{"formula": "thermally driven atomic layer deposition of RhSi on RhSi(011) (MnP prototype, b < a < c, Si termination) with the RhCl3 half-cycle followed by the SiH3CH3 half-cycle", "case": "doses: 10 Pa for 2 s then 100 Pa for 10 s, with 5 s purges", "xc": "a mean-field microkinetic model on r2SCAN+rVV10//rev-vdW-DF2 (worse than guessing on published processes)", "remark": "this model missed its lab check; growth from the precursor alone may be false; saturation is unsure, as dense layers rebuild the surface; unlimited, CVD-like growth from an endless supply of gas, with solid C favoured", "net Rh loading per cycle at T = 400 °C [atoms/nm²]": 1100, "net Si loading per cycle at T = 400 °C [atoms/nm²]": 1400}
{"formula": "thermal ALD of Rh on Rh(111) from Rh(MeCp)(chd), then (CH3)2NNH2", "case": "doses: 10 Pa for 2 s then 100 Pa for 10 s, with 5 s purges, chd: 1,3-cyclohexadiene", "xc": "a mean-field microkinetic model on RPBE//rev-vdW-DF2 (worse than guessing on published processes)", "remark": "this model missed its lab check; the model has no sink for the precursor's carbon, so any that stays limits growth; no growth of Rh; that may be false, as this functional puts deposition too far uphill", "net Rh loading per cycle at T = 100 °C [atoms/nm²]": 0.00, "net Rh loading per cycle at T = 200 °C [atoms/nm²]": 0.00, "net Rh loading per cycle at T = 300 °C [atoms/nm²]": 0.00, "net Rh loading per cycle at T = 400 °C [atoms/nm²]": 0.00}